Computed values

formula; symmetry; method; result
hexagonal ZrTiVMn3; P63mc, No. 186; DFT-LDA; "density 7.48 g/cm³; density of states at the Fermi level 1.24 per eV per atom"
HfZnP; P3m1; r2SCAN+rVV10; "density 8.76 g/cm³; cohesive energy Ec 4.82 eV atom⁻¹; density of states at the Fermi level 0.338 per eV per atom"
orthorhombic SrPd2Bi; Pmmn, No. 59; r2SCAN+rVV10; "density 8.83 g/cm³; energy above the lowest-energy combination of other phases 41 meV/atom; cohesive energy Ec 3.98 eV atom⁻¹; density of states at the Fermi level 0.52 per eV per atom"
trigonal Nb2Te5; P-3m1, No. 164; r2SCAN+rVV10; "density 6.77 g/cm³; energy above the lowest-energy combination of other phases 140 meV/atom; cohesive energy Ec 4.07 eV atom⁻¹; density of states at the Fermi level 0.80 per eV per atom"